- β-Si3N4(0001) with 6.0 OH and 6.0 NH per nm², band of the bend of OH bonded to Si (2 modes per cell) at the reacting site before the step O-H* + SiMe3(NMe2) → O-SiMe3* + HNMe2, 1.5 nm² cell: r2SCAN+rVV10 (remark: such values missed their lab check in r2SCAN+rVV10) harmonic wavenumber of the band's lowest mode 983 cm-1, harmonic wavenumber of the band's highest mode 998 cm-1, harmonic wavenumber (as seen by a field normal to the surface) 995 cm-1, harmonic wavenumber (as seen by a field parallel to the surface) 989 cm-1
- Zr_Hf at the (011) twin boundary in monoclinic HfO2, charge state 0, single solute atom in a 1.13 nm² boundary cell: PBEsol (remark: not checked against measurements; the cut leaves faces that lie above the crystal's plain ones) Rice-Wang change in the work of separation per solute atom (negative if embrittling) (solute at its most stable site on either fracture surface) -0.12 eV
- alpha-aluminium oxide, C replacing O paired with Si replacing Al, charge +2, C1 symmetry, atom: the defect's Si, with 5 O and 1 C as neighbours: r²SCAN on-site force constant (stiffest axis, with all other atoms held) 38.3 eV/Å², on-site force constant (middle axis, with all other atoms held) 26.5 eV/Å², on-site force constant (softest axis, with all other atoms held) 21.4 eV/Å²
- amorphous GaZnO_x (Ga/Zn = 2/1), O atom (bonded to 2 Ga and 1 Zn; 3.88 Å from the defect) at interstitial H (charge +1; as a hydroxyl; nearest metals Ga at 2.3 Å, Zn at 2.5 Å, Zn at 2.5 Å, Ga at 2.9 Å and Ga at 3.1 Å): HSE06 on r2SCAN geometries (remark: such values missed their lab check; a learned potential made the glass) quadrupole coupling C_Q of ¹⁷O 5.19 MHz
- α-cristobalite SiO2(101) with 4.9 single silanols per nm², band of the skeletal bend at N bonded to two C and Hf (mixed with the rock of CH3 bonded to C; the highest in wavenumber of 3 such; one mode per cell) at the reacting site after the step O-H* + Hf(NEt2)4 → O-Hf(NEt2)3* + HNEt2, 1.6 nm² cell: rev-vdW-DF2 (remark: not checked against measurements; the product may have lower forms) infrared intensity (per cell, field normal to the surface) 3.7 km/mol
- hafnium zirconate (space group P2_1), Pt replacing Hf, ordered alloy: HSE06 (remark: spin-orbit coupling matters here, and is left out; less sure for a partly filled d or f shell; a charge may not be stable; the host's gap may be too narrow) transition level above valence band (0/-1) 2.88 eV, transition level below conduction band (0/-1) 2.85 eV, transition level above valence band (-1/-2) 3.10 eV, transition level below conduction band (-1/-2) 2.64 eV
- InP (space group F-43m), recoiling P atom, bonded to 4 In, 144-atom cell at 0 K, kicked about 3° off [-1-1-1], 3° from pointing at a bonded neighbour, on a line that passes 0.1 Å from the In atom 2.5 Å ahead, one trajectory after a recoil of 17.2 eV: RPBE on r2SCAN geometries (remark: not checked against measurements) energy stored in the relaxed damage 4.85 eV
- bilayer of H-WSeTe (Se-W-Te from the bottom) on H-WSeTe (Te-W-Se from the bottom) sliding from AbA BaB to AbA CbC stacking, sites labeled bottom to top, uppercase for anions and lowercase for cations: rev-vdW-DF2 (remark: not checked against measurements) lattice constant (fixed at the lone layer's) 3.414 Å
- reaction Ru(PhEt)(chd)* → Ru(PhEt)* + chd* on Ru(0001) precovered with 3.8 NH per nm², 1.59 nm² cell, PhEt: ethylbenzene, chd: 1,3-cyclohexadiene: rev-vdW-DF2 (remark: this method missed its lab check on clean surfaces' barriers; the path may rise further; only an estimate, as no saddle converged) activation barrier from the adsorbed reactant 1.75 eV, energy of the transition state relative to the gas-phase reactant 0.44 eV
- clean (2×2)-reconstructed InAs(111)B surface, reaction AsH3(g) → AsH2* + H* (dissociative adsorption) at two atoms of one trimer (bare As and bare As), in-plane supercell area 1.92 nm²: RPBE//r2SCAN+rVV10 (remark: r2SCAN+rVV10 missed its lab check on barriers; other bonds change too) reverse barrier 0.43 eV
- clean Si0.5Ge0.5(100)-p(2×2) with buckled dimers, C atom (in C5MoO5; bonded to O and Mo; one of 5 alike) of reacted Mo(CO)6 (split into C5MoO5 (on Ge and Si) and CO (on Si)), coverage 0.82 × 10¹⁴ cm⁻²: HSE06 ΔSCF on r2SCAN+rVV10 geometries (remark: its lab check passed, but had no case like this; one random arrangement of the alloy; other products may be lower; less sure, as electrons probably drifted into a level that the hole pulls down) core-level C 1s binding energy (from the vacuum level of the adsorbate-free surface, calibrated to one measured line) 291.96 eV
- adsorbate-free Al(111), N atom (bonded to 2 C and Si) of intact adsorbed SiMe2(NMe2)2, coverage 0.91 × 10¹⁴ cm⁻²: r2SCAN+rVV10 bond length N-C 1.45 Å, bond length N-Si 1.72 Å, height above the adsorbate-free surface's top heavy atom 5.6 Å
- gaseous SeMeBr, name: bromo(methyl)selenium: binary-encounter-Bethe (BEB) theory on G0W0 levels//ωB97X-D3(BJ) (remark: not checked against measurements) electron-impact ionization rate coefficient (Maxwellian electrons, kT = 2 eV) 5.7e-16 m³/s, electron-impact ionization rate coefficient (Maxwellian electrons, kT = 3 eV) 3.9e-15 m³/s, electron-impact ionization rate coefficient (Maxwellian electrons, kT = 5 eV) 2.2e-14 m³/s, electron-impact ionization rate coefficient (Maxwellian electrons, kT = 10 eV) 1e-13 m³/s
- gaseous CoCp(CO)(OH2), name: aqua(carbonyl)(cyclopentadienyl)cobalt: ωB97M-V//ωB97X-D3(BJ) (remark: a ground state's spin is unsure; spin-contaminated) C 2p share of the orbital emptied by vertical ionization 46 %, Co 3d share of the orbital emptied by vertical ionization 41 %, root-mean-square radius of the orbital emptied by vertical ionization 1.8 Å
- 3C-carborundum, Al replacing Si, net magnetization 1 μB (q = 0), 0 μB (q = -1): DD-r2SCAN (remark: such values missed their lab check) effective phonon energy (charge 0, along the 0/-1 configuration coordinate) 50 meV, relaxation energy (charge -1, from the geometry of charge 0) 0.33 eV, Huang Rhys factor (charge -1, from the geometry of charge 0) 4.2, effective phonon energy (charge -1, along the 0/-1 configuration coordinate) 72 meV, emission width at 0 K (electron capture at charge 0) 0.43 eV
- interstitial O near the interface of amorphous HfO2 on amorphous InGa3Zn2O8, 2.5 Å into the amorphous HfO2 from interface 1, bonded to 2 Hf + 1 O at charge +2, bonded to 3 Hf + 1 Zn at charge -2: r²SCAN (remark: one site in one model; a metastable level in HSE06; the glass itself may hold the carrier; includes a wider rearrangement of the stack; the defect moves or rebonds away from this site; the same calculation in HSE06 missed its lab check) transition level above valence band of amorphous InGa3Zn2O8 (-1/-2) 1.29 eV
- monoclinic (P21/c) ZrO2 with Sc on 6.25% of the cation sites, compensating vacancies on 1.56% of the O sites and uncompensated vacancies on 3.12% of the O sites, stress-free, one quasi-random Zr30Sc2O61 cell: PBEsol (remark: not checked against measurements) energy relative to the polar Pca21 phase -42.1 meV per formula unit
- Si3H8* + Cl* → SiH3SiH2SiH2* + HCl* step on Si-terminated WSi2(112) (tetragonal phase) at 8.0 nm⁻² Cl precoverage, slab cell with a surface area of 1.24 nm²: rev-vdW-DF2 (remark: this method missed its lab check on clean surfaces' barriers; the surface itself rearranges; the layer rearranges into a lower form than its reference; the layer has a lower arrangement that the search missed; the barrier may be too high, as the path starts above the reactants' lowest state; the layer rearranges into a higher form than its reference, and a lower one may exist; may include a further rebuilding of the surface) activation barrier from the separately adsorbed reactants 1.96 eV, reverse activation barrier from the separately adsorbed products 1.04 eV
- bare (110) facet of GaAs, gain peak (mostly the rock of CH3 bonded to N; the higher in wavenumber of 2 such) in the infrared difference spectrum (after less before, reacting groups only, field normal to the surface, 20 cm-1 line width) of the step SiMe3(NMe2) → SiMe3* + NMe2*, 1.4 nm² per periodic cell: r2SCAN+rVV10 (remark: not checked against measurements; the product may have lower forms) infrared intensity gained (per cell, as that of one line of the same height) 7.9 km/mol
- In-Ga-Zn oxide (amorphous, 3:1:1 metal atomic ratio), O atom (bonded to 2 In and 1 Ga; to 3 In and 1 Ga without the defect; 3.05 Å from the defect) at an O vacancy holding two H (charge +2; as one H on metal and a hydroxyl; the missing O was bonded to 1 In and 2 Ga; nearest metals Ga at 1.9 Å, Ga at 2.2 Å, In at 2.8 Å, In at 3.4 Å and In at 3.5 Å): LAK on r2SCAN geometries (remark: such values missed their lab check; a learned potential made the glass) quadrupole coupling C_Q of ¹⁷O 3.35 MHz
- gas-phase reaction e + ZrCl3(O2CH) → ZrCl3 + O2CH⁺ + 2e with rearrangement of the cation: CCSD(T)//ωB97X-D3(BJ) (remark: not checked against measurements) thermochemical threshold energy at 0 K 12.87 eV
- bare, unpassivated (100) TiN, N atom (in H6NSi2; bonded to 2 Si, and to Ti of the surface) of the adsorbed product of the step SiH3(NSi2H6) → SiH3* + NSi2H6*, coverage 0.86 × 10¹⁴ cm⁻²: RPBE ΔSCF on r2SCAN+rVV10 geometries (remark: not checked against measurements; the program warned about the relaxation's electronic state; the product may have lower forms) core-level N 1s binding-energy shift (relative to N bonded to 3 Si in gaseous SiH3(NSi2H6), after adding the adsorbate-free surface's work function) -3.49 eV
- amorphous In-Ga oxide (In:Ga = 3:1), O atom (bonded to 3 In; 3.12 Å from the defect) at an O vacancy holding one H (charge -1; as H on metal; the missing O was bonded to 4 In; nearest metals In at 2.0 Å, In at 2.3 Å, In at 2.3 Å, In at 2.3 Å and In at 3.6 Å): r²SCAN (remark: not checked against measurements; a learned potential made the glass; it may ionize in a larger cell; metals trap two of the electrons, and in HSE06 such forms are almost never as stable as charge +1; without the cell's charged background, about 0.2 eV higher per unit of positive charge; with the core hole its sign may differ) initial-state O 1s binding-energy shift (relative to its element's mean in the defect-free film) -0.18 eV, initial-state O 1s binding-energy shift (relative to the same atom without the defect) -0.08 eV
- In-Ga-Zn oxide (amorphous, 1:1:2 metal atomic ratio), O atom (bonded to 2 In and 2 Zn; 3.09 Å from the defect) at an O vacancy holding one H (charge -1; as H on metal; the missing O was bonded to 1 In and 3 Zn; nearest metals Zn at 1.7 Å, In at 1.8 Å, Zn at 2.2 Å, Zn at 2.5 Å and Zn at 3.5 Å): r²SCAN (remark: such values missed their lab check; a learned potential made the glass; it may ionize in a larger cell; metals trap two of the electrons, and in HSE06 such forms are almost never as stable as charge +1) quadrupole coupling C_Q of ¹⁷O -2.71 MHz, field-gradient asymmetry η 0.73